Compound; Symmetry; Case; Theory; Remark; Q_int (equilibrium, Ni-rich, from the most stable site) [eV]; Q_int (equilibrium, Si-rich, from the most stable site) [eV]
Ni₂Si (nickel silicide); Pnma; Pd solute, rich limits set by the pure elements or spontaneous vacancies, ignoring other compounds; PBEsol on r2SCAN geometries; "not checked against measurements; this route is in doubt"; 4.40; 5.31